Calculated properties

Compound & Space group & Case & Theory & Remark & Semilocal electron affinity [eV] & Semilocal ionisation energy [eV] \\
\hline
Sr2FeSbO6 & C2/m & (100) surface & r2SCAN+rVV10 & from the mean of two faces 2.2 eV apart; about 1.6 eV more on a face of like energy & 2.96 & 4.53 \\